Calculated properties

amorphous oxide with a metal composition of In:Ga:Zn = 1:2:1, In atom (neighbours O at 2.09, 2.12, 2.13, 2.16 and 2.34 Å; nearest metal Ga at 3.06 Å; 4.86 Å from the defect) at an O vacancy holding one H (charge 0; as H on metal; the missing O was bonded to 1 In, 1 Ga and 1 Zn; nearest metals Zn at 1.7 Å, Ga at 2.0 Å, In at 2.6 Å, Ga at 3.1 Å and Ga at 3.3 Å) by HSE06 on r2SCAN geometries (remark: a learned potential made the glass; it may ionize in a larger cell; this form is never the stable one in HSE06) → integrated s spin density within the atom's PAW sphere 0.008 electrons, l = 1 projected spin population in the atom's PAW augmentation sphere 0.001 electrons, l = 2 spin population in the atom's PAW augmentation sphere 0.000 electrons
Rh_Ta defect 4.0 Å beneath the Al-terminated (110) surface of Al$_3$Ta by r2SCAN+rVV10 on rescaled rev-vdW-DF2 geometries (remark: the same calculation in rev-vdW-DF2 missed its lab check on pure metals) → energy to replace one tantalum atom with rhodium using the elemental solids as reservoirs -0.27 eV
MoOCl$_4$(a) → MoCl$_4$(a) + O(a) on the Mo(110) surface with a preadsorbed zinc density of 14.3 atoms/nm², 1.12 nm² cell by rev-vdW-DF2 (remark: this method missed its lab check on clean surfaces' barriers; only an estimate, as no saddle converged) → E$_{TS}$ − E$_{IS}$, with the adsorbed reactant as initial state 1.62 eV, transition-state energy relative to the gas-phase reactant -0.86 eV
wurtzite GaN [P63mc], S on N's site next to interstitial H, in its lowest form at each charge by HSE06 (remark: the pair may not be bound; not checked against measurements) → ε(+2/0) − E$_{VBM}$ at ΔV/V = -1.5% (hydrostatic) 2.177 eV, ε(+2/0) − E$_{VBM}$ at ΔV/V = +1.5% (hydrostatic) 2.196 eV, (+2/0) charge transition level above the VBM at -2% biaxial strain in the (001) plane 2.104 eV, (+2/0) charge transition level above the VBM at +2% biaxial strain in the (001) plane 2.131 eV, thermodynamic transition level (+2/0) relative to the valence band maximum, uniaxial stress along [100] giving -1% strain, energetically preferred orientation 2.143 eV, thermodynamic transition level (+2/0) relative to the valence band maximum, uniaxial stress along [100] giving +1% strain, energetically preferred orientation 2.179 eV
elemental ruthenium [P6$_3$/mmc, hexagonal], C_i–P_Ru defect pair, 96-site supercell, 1.74 Å apart, sharing no host neighbours, C beside 4 Ru by r²SCAN → change in relaxation volume upon pair formation -1.0 Å3, maximum displacement d$_{max}$ of the host atoms 0.16 Å, partial charge on carbon from Bader analysis -1.18 e, d$_{min}$(C-Ru) 2.04 Å, partial charge on phosphorus from Bader analysis 0.51 e, d$_{min}$(P-Ru) 2.24 Å
Mg_Si in tetragonal MoSi$_2$(110) (Mo/Si termination, site depth 4.5 Å) by r2SCAN+rVV10 on rescaled rev-vdW-DF2 geometries (remark: the same calculation in rev-vdW-DF2 missed its lab check on pure metals) → energy to replace one silicon atom with magnesium using the elemental solids as reservoirs 1.55 eV
TaN [P-62m], Fe migration by the interstitial mechanism by optB86b-vdW on r2SCAN geometries (remark: not checked against measurements; a lower path may be missing) → migration energy along [001] 1.58 eV, upper bound on the barrier to 3D long-range migration, E$_m$ 2.35 eV
amorphous In-Ga-Zn oxide (In:Ga:Zn = 3:2:1), O atom (bonded to 1 In, 2 Ga and 1 Zn; 3.29 Å from the defect) at interstitial H (charge +1; as a hydroxyl; nearest metals In at 2.4 Å, In at 2.6 Å, Ga at 3.0 Å, In at 3.1 Å and In at 3.3 Å) by HSE06 on r2SCAN geometries (remark: such values missed their lab check; a learned potential made the glass) → electric quadrupole coupling constant C_Q of the O-17 nucleus 3.95 MHz
amorphous oxide with a metal composition of In:Ga:Zn = 3:1:1, Zn atom (neighbours O at 1.91, 1.99 and 2.00 Å; H at 1.62 Å; nearest metal In at 3.01 Å; 1.62 Å from the defect) at an O vacancy with one H 3.9 Å away (charge -1; as H on metal; the missing O was bonded to 2 In and 1 Zn; the metals nearest to the vacant site are Ga at 1.1 Å, Zn at 1.8 Å, Zn at 2.0 Å, In at 3.3 Å and Zn at 3.4 Å) by r²SCAN (remark: not checked against measurements; a learned potential made the glass; it may ionize in a larger cell; metals trap two of the electrons, and in HSE06 such forms are almost never as stable as charge +1; without the cell's charged background, about 0.2 eV higher per unit of positive charge; with the core hole its sign may differ) → initial-state Zn 1s binding energy relative to the average for zinc in the defect-free film 0.43 eV, change in the atom's initial-state Zn 1s binding energy on introducing the defect 0.40 eV
argutite (germanium(IV) oxide), substitutional vanadium impurity at the Ge site, charge 0, spin 1/2, about D2h symmetry, nucleus: Ge with 6 O at 1.88 to 1.91 Å, 3.43 Å from the atom with the most spin, mean of 4 alike by HSE06 (remark: the isotropic part lacks core polarization) → smallest-magnitude principal value of the ⁷³Ge hyperfine tensor -4.80 MHz, principal HFCC A(⁷³Ge), intermediate in magnitude -4.83 MHz, ⁷³Ge principal hyperfine coupling constant (largest in magnitude) -5.57 MHz
reaction ZrCp2Cl2(g) + 2 SiH3CH3(g) → ZrSi2(s) + 2 CpH(g) + 2 CH4(g) + 2 HCl(g) by r2SCAN+rVV10//rev-vdW-DF2 (remark: this method missed its lab check, putting depositions too far uphill) → ΔE$_{rxn}$ (electronic) 2.97 eV, Gibbs reaction energy at 200 °C, all gases at 1 bar each 1.24 eV, Gibbs reaction energy at 300 °C, all gases at 1 bar each 0.86 eV, Gibbs reaction energy at 400 °C, all gases at 1 bar each 0.49 eV
orthorhombic (Pca2_1) ZrO$_2$(001) ferroelectric capacitor with Ir(110) electrodes at zero bias, 8 cation planes thick, fcc Ir strained to fit the film, abrupt single-domain model, polarization counted from cubic fluorite, polarized from bottom to top, with one O moved from the film's outermost layer into the electrode at the top interface, one per 80 Å², neutral cell, planes counted from the interface that the polarization points away from by r2SCAN+rVV10 (remark: not checked against measurements; an electrode reconstructed; the defect may be spread over several sites) → DOS(E$_F$) of cation plane 7 0.0040 per eV per cation, DOS(E$_F$) of cation plane 8 0.080 per eV per cation
trimolybdenum silicide [Pm-3n, cubic], interstitial Cl, most stable site, Cl next to 1 Si and 3 Mo by r²SCAN → partial charge on chlorine from Bader analysis -1.12 e, V$_{Bader}$(Cl) 13.5 Å3
columbium [Im-3m, cubic], randomly distributed C interstitials, 6.0 per 100 lattice sites by PBEsol → typical spacing from one carbon atom to the closest other carbon atom 4.07 Å, typical nearest-neighbor distance from C to Nb 2.05 Å, typical spacing from one niobium atom to the closest other niobium atom 2.77 Å
exit-channel complex of the gas-phase protolysis Ti(CH$_3$CH(CH$_3$)O)4 + CH$_3$OH ⟶ Ti(CH$_3$CH(CH$_3$)O)3(CH$_3$O) + CH$_3$CH(CH$_3$)OH, singlet by ωB97M-V//ωB97X-D3(BJ) (remark: not checked against measurements) → ΔH_298 with respect to the isolated reactants -42.0 kJ mol⁻¹
elemental rhodium [Fm-3m, cubic], pair of substitutional titanium (replacing rhodium) and interstitial hydrogen atoms, 108-site supercell, 1.90 Å apart, sharing 3 host neighbours, H beside 3 Rh by r²SCAN → change in relaxation volume upon pair formation 1.0 Å3, maximum displacement d$_{max}$ of the host atoms 0.10 Å, partial charge on titanium from Bader analysis 1.54 e, d$_{min}$(Ti-Rh) 2.60 Å, off-centre shift of titanium relative to its lattice site 0.11 Å, partial charge on hydrogen from Bader analysis -0.23 e
single Bi atom adsorbed on Ir(111), unreacted with the surface by PBEsol (remark: the same calculation in r2SCAN+rVV10 missed its lab check) → adsorption energy relative to the isolated gas-phase atom (positive = exothermic) 4.61 eV
zinc-blende gallium monophosphide, Cd–Mg defect pair (Cd$_{\mathrm{Ga}}$–Mg$_{\mathrm{Ga}}$), charge -1, spin 1/2, about Cs symmetry, nucleus: P with 4 Ga at 2.36 to 2.37 Å, 7.72 Å from the atom with the most spin by PBEsol on HSE06 geometries (remark: the isotropic part lacks core polarization; in a test radical the isotropic part was over 25% off the all-electron value) → isotropic hfcc a(³¹P) 14.7 MHz, dipolar ³¹P hyperfine coupling T (A∥ = A$_{iso}$ + 2T) 12.6 MHz
added La atom in a-Zr$_2$Al$_2$O$_7$, charge +3, mean over cells by DD-PBE0 on r2SCAN geometries (remark: not checked against measurements; a learned potential made the glass; a lower path may be missing) → migration energy barrier to a distance of 10 Å, referenced to the lowest site 5.95 eV
amorphous Hf2Si2O5N2, reaction Si-N + H2 → Si-H + H-N of one molecule with one Si-N bond, at one 1.78 Å bond picked for a low product, with the attacked Si bonded to 3 O and 1 N, and the leaving N to 3 Si at angles of 116° and 120° to the bond by rev-vdW-DF2 on r2SCAN+rVV10 geometries (remark: the same calculation in r2SCAN+rVV10 missed its lab check on reaction energies; a learned potential made the glass; the search is unsure in glasses with a metal) → overall reaction energy from the free gas molecule and guest-free glass to the product (negative if downhill) -1.08 eV
indium gallium oxide (amorphous, 1 In per 2 Ga), In atom (with a share of the trapped electrons; neighbours O at 2.13, 2.15, 2.16 and 2.18 Å; nearest metal Ga at 2.55 Å; 2.09 Å from the defect) at an O vacancy (charge 0; the missing O was bonded to 2 In and 1 Ga; nearest metals Ga at 1.4 Å, In at 2.1 Å, In at 2.5 Å, Ga at 2.9 Å and Ga at 3.3 Å) by r²SCAN (remark: a learned potential made the glass) → increase in s-electron count within the atomic sphere relative to the same atom without the defect 0.13
a Ge dangling bond (backed by three Ge) near the interface of GeO2 on Ge(110), 0.7 Å into the Ge from interface 2, Fermi level at the VBM of Ge, against H2 molecules by HSE06 (remark: one site in one model; not checked against measurements) → ΔE$_f$ (q = +1) from the H-terminated site 1.00 eV, ΔE$_f$ (q = 0) from the H-terminated site 0.77 eV, ΔE$_f$ (q = -1) from the H-terminated site 0.91 eV
hexagonal La2O3 [P-3m1], Zr on La's site next to a vacancy of O, charge 0, spin 1/2, on the O site with 4 La at a mean 2.39 Å, about Cs symmetry, nucleus: La with 6 O at 2.37 to 2.78 Å, 3.51 Å from the atom with the most spin, mean of 2 alike by HSE06 (remark: hardly checked against measurements for such a metal; this charge is never the stable one; the orbital term is left out, and may be large; the isotropic part lacks core polarization) → ¹³⁹La isotropic hyperfine coupling constant 30.3 MHz, lanthanum-139 axial hyperfine parameter b (with A∥ = a + 2b) -5.31 MHz
an Al vacancy near the interface of amorphous Al2O3 on amorphous InGaZnO4, 1.8 Å into the amorphous Al2O3 from interface 1 by TASK (remark: one site in one model; shallow levels aren't counted; includes a wider rearrangement of the stack) → lowest-formation-energy charge state with the Fermi level at the valence band edge of amorphous InGaZnO$_4$ 0.00 e, stable charge q with the Fermi energy at the amorphous InGaZnO$_4$ conduction-band edge -3 e